First-principles data

Task: estimate the harmonic transition-state theory on optB88-vdW//rev-vdW-DF2 result for the surface reaction MoOCl3_ads → MoCl3_ads + O_ads on Mo(110) with 3.6 × 10¹⁴ cm⁻² of preadsorbed C2H5 (periodic surface cell of 1.12 square nanometres) (remark: the same calculation in rev-vdW-DF2 missed its lab check on clean surfaces' barriers; it may split as it lands; the layer rearranges into a higher form than its reference, and a lower one may exist; only an estimate, as no saddle converged; may be too fast, as any rise to the separated fragments isn't counted).
Answer: log10 of the forward rate constant in s⁻¹ (200 °C) 9.1, log10 of the forward rate constant in s⁻¹ (300 °C) 9.7 and log10 of the forward rate constant in s⁻¹ (400 °C) 10.1

Q: What does harmonic transition-state theory on RPBE//rev-vdW-DF2 give for the reaction CoCp(CO)2* → Co(CO)2* + (Cp)* on Si-terminated CoSi2(111) precovered with 2.7 N(CH3)2 per nm² (1.49 nm² cell) (remark: a lower path may have been missed; the saddle is mainly another motion than the bond's breaking; may be too fast, as any rise to the separated fragments isn't counted; DFT didn't follow the whole path; the reactant is unbound in this method, so this means little)?
A: The log10 of the forward rate constant in s⁻¹ (200 °C) is 4.1, the log10 of the forward rate constant in s⁻¹ (300 °C) is 5.9 and the log10 of the forward rate constant in s⁻¹ (400 °C) is 7.1.

Task: estimate the harmonic transition-state theory on RPBE//rev-vdW-DF2 result for the reaction Rh(cod)* → Rh(cyclo[CCH2CH2CHCHCH2CH2CH])* + H* on Rh(100) (cod: 1,5-cyclooctadiene).
Answer: log10 of the forward rate constant in s⁻¹ (200 °C) 3.8, log10 of the forward rate constant in s⁻¹ (300 °C) 5.2, log10 of the forward rate constant in s⁻¹ (400 °C) 6.2 and log10 of the backward rate constant in s⁻¹ (300 °C, per site at unit coverages) 7.7

Task: estimate the harmonic transition-state theory on rev-vdW-DF2 result for the reaction Ni(iPr-amd)2* → Ni(iPr-amd)* + iPr-amd* on Al/Ni-terminated NiAl(110) precovered with 7.3 CH3 per nm² (1.64 nm² cell, iPr-amd: N,N'-diisopropylacetamidinate) (remark: this method missed its lab check on clean surfaces' barriers; the barrier may be too high, as the path starts above the reactants' lowest state; only an estimate, as no saddle converged; may be too fast, as any rise to the separated fragments isn't counted).
Answer: log10 of the forward rate constant in s⁻¹ (200 °C) -16.3, log10 of the forward rate constant in s⁻¹ (300 °C) -11.4, log10 of the forward rate constant in s⁻¹ (400 °C) -8.0 and log10 of the reaction probability per collision from the gas (300 °C, if the layer doesn't block it) -21.8